Crystal & Case & Functional & Remark & Shortest non-bonded adsorbate Cl to surface O distance [Å] & Largest change in Si-Cl bond length on adsorption [Å] \\
\hline
SiCl4 on amorphous SiO2 carrying OSiMe3 and OH at 2.1 and 2.1 per nm², respectively & molecular adsorption, coverage 0.69 nm⁻² & r2SCAN+rVV10 & one small patch, and a learned potential made the glass & 3.22 & -0.009 \\